Calculations on TcTl2F6 [No. 164] with r2SCAN meta-GGA yield a mh* (ab plane) of 9.6 m_0.
Calculations on CoSb2F8 [No. 12] with r2SCAN+U+rVV10 yield a hole effective mass at 2° from the normal to the ab plane of 2.8 m_0, a hole eff. mass (b direction) of 12 m_0 and a hole effective mass at 2° from the a axis of 15 m_0.
Calculations on BaSiB2Se6 [No. 1] with r2SCAN meta-GGA yield a hole mass 22° off [111] of 0.73 m_0, a hole mass 16° off [1−11] of 2.9 m_0 and a hole mass 17° off [10−1] of 4.8 m_0.
With r2SCAN+U, we obtain for Mn2Cu3O8 [No. 2] a hole effective mass at 16° from the a axis of 2.6 m_0, a hole mass 9° off [01−1] of 6.3 m_0 and a hole mass 15° off [1−1−1] of 9.6 m_0.
Calculations on ZnBe2Te3 [Cc] with r2SCAN meta-GGA yield a hole effective mass at 9° from the normal to the ab plane of 0.35 m_0, a hole effective mass at 9° from the a axis of 0.52 m_0 and a hole eff. mass (b direction) of 0.64 m_0.
With r2SCAN+rVV10, we obtain for C17H13ClO6 [No. 2] a hole mass 19° off [101] of 32 m_0.
Calculations on Na7BiO6 [C2/m] with r2SCAN meta-GGA yield a hole eff. mass (b direction) of 3.6 m_0, a hole effective mass at 10° from the normal to the ab plane of 6.3 m_0 and a hole effective mass at 10° from the a axis of 18 m_0.
Calculations on RuO2F [Pnna] with r2SCAN meta-GGA yield a hole effective mass along the a axis of 1.4 m_0, a hole eff. mass (b direction) of 7.9 m_0 and an effective hole mass along the crystallographic c axis of 21 m_0.
With r2SCAN+rVV10, we obtain for Sr5SiSb2 [No. 62] a hole effective mass along the a axis of 0.74 m_0, an effective hole mass along the crystallographic c axis of 2.7 m_0 and a hole eff. mass (b direction) of 3.2 m_0.
With r2SCAN meta-GGA, we obtain for ordered Mg0.5Cd0.5S [No. 166] a mh* (ab plane) of 1.2 m_0 and an effective hole mass along the crystallographic c axis of 1.0 m_0.
Calculations on Fe2AsP3 [Pm] with r2SCAN meta-GGA yield a hole effective mass at 23° from the a axis of 1.3 m_0, a hole mass 18° off [101] of 1.8 m_0 and a hole eff. mass (b direction) of 2.2 m_0.
With r2SCAN meta-GGA, we obtain for CdCaSrF6 [No. 163] a mh* (ab plane) of 20 m_0 and an effective hole mass along the crystallographic c axis of 14 m_0.
Calculations on BiY3O3 [No. 12] with r2SCAN meta-GGA yield a hole eff. mass (b direction) of 0.10 m_0, a hole effective mass at 19° from the normal to the ab plane of 1.9 m_0 and a hole effective mass at 19° from the a axis of 9.3 m_0.
Calculations on Bi2NiSnO6 [P21/c] with r2SCAN+U yield a valence-band hole effective mass at an angle of 25° to the reciprocal axis a* of 1.7 m_0, a hole eff. mass (b direction) of 3.5 m_0 and a hole mass 5° off [10−1] of 4.2 m_0.
Calculations on NpScTl2Se4 [No. 10] with r2SCAN+rVV10 yield a hole eff. mass (b direction) of 0.27 m_0 and a hole effective mass along the a axis of 8.0 m_0.
Calculations on La5TlS8 [No. 82] with r2SCAN meta-GGA yield a mh* (ab plane) of 0.75 m_0 and an effective hole mass along the crystallographic c axis of 2.1 m_0.
With r2SCAN+rVV10, we obtain for TiLiK2As2 [No. 72] an effective hole mass along the crystallographic c axis of 3.7 m_0 and a hole eff. mass (b direction) of 21 m_0.
With r2SCAN meta-GGA, we obtain for Tl2SnP2O8 [No. 147] a mh* (ab plane) of 3.1 m_0 and an effective hole mass along the crystallographic c axis of 11 m_0.
With r2SCAN meta-GGA, we obtain for LiLaC2O6 [No. 15] a hole effective mass along the a axis of 4.5 m_0, a hole eff. mass (b direction) of 6.8 m_0 and a hole effective mass mh* normal to the (001) plane of 18 m_0.
With r2SCAN+rVV10, we obtain for C4H8N10O6 [P-1] an effective hole mass along the crystallographic c axis of 9.9 m_0 and a hole mass 17° off the (010) normal of 22 m_0.
With r2SCAN+U, we obtain for NaMo2P3O12 [No. 5] a hole eff. mass (b direction) of 26 m_0 and a hole effective mass at 20° from the a axis of 30 m_0.
With r2SCAN meta-GGA, we obtain for CdP2 [No. 98] a mh* (ab plane) of 0.72 m_0 and an effective hole mass along the crystallographic c axis of 0.38 m_0.
Calculations on Rb2SiTeSeS [No. 12] with r2SCAN+rVV10 yield a hole eff. mass (b direction) of 1.1 m_0, a hole effective mass at 14° from the normal to the ab plane of 2.0 m_0 and a hole effective mass at 14° from the a axis of 5.6 m_0.
Calculations on SrKCsI4 [No. 107] with r2SCAN+rVV10 yield a mh* (ab plane) of 3.5 m_0 and an effective hole mass along the crystallographic c axis of 2.0 m_0.